Compound & Space group & Functional & Result \\
\hline
Fe$_2$OBr$_4$ & C2/m & r2SCAN+U+rVV10 & calculated least direct gap 2.25 eV \\
ThNBr & P4/nmm & HSE06 & calculated band gap 3.67 eV \\
Cs$_3$BiF$_6$ & P2$_1$/c & PBE & density 4.61 g/cm³; cohesive energy 3.82 eV/atom \\
BiAsPoS$_2$ & P2$_1$/c & r2SCAN+rVV10 & net magnetic moment 0.00 μB per atom \\
IrAl3 & P63/mmc & the RPA on formation and cohesion (on PBEsol's orbitals) & formation energy by the RPA -0.69 eV per atom \\
NaTlF$_4$ & I4$_1$/amd & optB86b-vdW & net magnetic moment 0.00 μB per atom \\
Li$_5$Cu$_9$Al$_2$Si$_4$ & Pmm2 & r2SCAN & volume 12.0 Å³ per atom \\
MnAuF$_5$ & Cm & r2SCAN+U & formation energy -1.85 eV per atom \\